TiIrO4 (Cmmm), neutral O vacancy (next to 2 Ir and 1 Ti), 24-atom cell, from the pure elements / revPBE (remark: doubtful: it includes the strain energy of another functional's geometry) / formation energy 3.3 eV